According to r2SCAN, CaRu2GeN [Cmcm] has a Ru–N nearest-neighbor distance of 1.83 Å, a Ru–Ge nearest-neighbor distance of 2.50 Å and a Ca–N nearest-neighbor distance of 2.67 Å.